Task: estimate the r2SCAN meta-GGA result for La2Sc2O (P4/mmm).
Answer: width of hyperbolic range 0.00 eV and mean interband ε2 from 800 to 2500 nm 33

Q: What does r2SCAN meta-GGA give for SrCaMgZn (P4mm)?
A: The width of hyperbolic range is 0.00 eV and the mean interband ε2 from 800 to 2500 nm is 23.

Task: estimate the r2SCAN meta-GGA result for BaSrAuZn (Amm2).
Answer: width of hyperbolic range 0.00 eV and mean interband ε2 from 800 to 2500 nm 35

Task: estimate the r2SCAN meta-GGA result for tetragonal SrNiPtSi2 (I-4m2).
Answer: width of hyperbolic range 0.00 eV and mean interband ε2 from 800 to 2500 nm 26

Task: estimate the r2SCAN meta-GGA result for trigonal YPd3As2 (P-3m1).
Answer: width of hyperbolic range 0.00 eV and mean interband ε2 from 800 to 2500 nm 28

Task: estimate the r2SCAN meta-GGA result for Sc4HfN4 (I4/m).
Answer: width of hyperbolic range 0.00 eV and mean interband ε2 from 800 to 2500 nm 16

Task: estimate the r2SCAN meta-GGA result for orthorhombic CaPdPtGa5 (Imm2).
Answer: width of hyperbolic range 0.00 eV and mean interband ε2 from 800 to 2500 nm 39

Task: estimate the r2SCAN meta-GGA result for Ti5Nb2Mo5 (C2/m).
Answer: width of hyperbolic range 0.00 eV and mean interband ε2 from 800 to 2500 nm 63

Q: What does r2SCAN meta-GGA give for orthorhombic BaNiZn3 (Cmcm)?
A: The width of hyperbolic range is 0.00 eV and the mean interband ε2 from 800 to 2500 nm is 40.

Q: What does r2SCAN meta-GGA give for tetragonal Ga2Al (P4/mmm)?
A: The width of hyperbolic range is 0.00 eV and the mean interband ε2 from 800 to 2500 nm is 45.

Q: What does r2SCAN meta-GGA give for hexagonal YCu3Ga2 (P63/mmc)?
A: The width of hyperbolic range is 0.00 eV and the mean interband ε2 from 800 to 2500 nm is 36.

Q: What does r2SCAN meta-GGA give for orthorhombic MgZnGa (Amm2)?
A: The width of hyperbolic range is 0.00 eV and the mean interband ε2 from 800 to 2500 nm is 45.

Q: What does r2SCAN meta-GGA give for orthorhombic Ti4Mo3Cu (Pmmm)?
A: The width of hyperbolic range is 0.00 eV and the mean interband ε2 from 800 to 2500 nm is 57.

Q: What does r2SCAN meta-GGA give for tetragonal NiRuIn2 (P4/mmm)?
A: The width of hyperbolic range is 0.00 eV and the mean interband ε2 from 800 to 2500 nm is 26.

Task: estimate the r2SCAN meta-GGA result for YPd2Al2 (I4/mmm).
Answer: width of hyperbolic range 0.00 eV and mean interband ε2 from 800 to 2500 nm 38

Task: estimate the r2SCAN meta-GGA result for Sc2Pt4Ga3 (C2/m).
Answer: width of hyperbolic range 0.00 eV and mean interband ε2 from 800 to 2500 nm 37